DFT results

- CdPb4Se5 (space group I4/mmm, no. 139), using the CdSn4Se5 cell parameters: r²SCAN theoretical band gap 0.41 eV
- ZrMo2Se8 (space group P-3m1, no. 164): mTASK theoretical smallest direct gap 0.756 eV